Computed values

## diamond cubic Si (space group Fd-3m), N on Si's site next to S on Si's site, in its lowest form at each charge
DD-r²SCAN results
relaxation volume (charge 0): -22.3 Å³
slope of the formation energy with tensile biaxial strain in the (001) plane (charge 0): 174 meV/%
slope of the formation energy with tensile strain under uniaxial stress along [110] (charge 0, minimum over orientations): 9 meV/%
slope of the formation energy with tensile strain under uniaxial stress along [110] (charge 0, maximum over orientations): 153 meV/%